Simulation summary

At the HSE06 level, Ag6Ge2SiS9 (space group Cc) shows a calculated energy gap of 2.21 eV.
According to r2SCAN, a Hf12N13(001) slab (space group I4/m) has an E_vac − EF of 2.11 eV.